DFT results

We ran HSE06 on the rubidium potassium beryllium phosphide Rb2K2BeP2 [R3m, rhombohedral] (remark: doubtful: it includes the strain energy of another functional's geometry) and found that its ΔE_mix vs. R-3m Rb4BeP2 and R-3m K4BeP2 is 6.058 meV/atom.
We ran HSEsol on Pt3P2 [P-4m2] and found that its electronic density of states near the Fermi level (within about 0.2 eV) is 0.431 states/eV per atom.